- clean Ru(0001), Si atom (bonded to 3 Ru of the surface) of reacted SiI4 (split into Si (on Ru) and 4 × I (on Ru)), at a coverage of 0.99/nm²: r2SCAN+rVV10 (remark: other products may be lower) minimum Si–Ru bond distance to the substrate 2.30 Å, longest Si–Ru bond length to the surface 2.58 Å, Δz above the uppermost heavy atom of the adsorbate-free surface 1.8 Å